- As4 Zr7 (space group No. 12), r2SCAN-optimized geometry with lattice parameters b < c < a: r²SCAN ⟨v_F⟩ 2.52 ×10⁵ m/s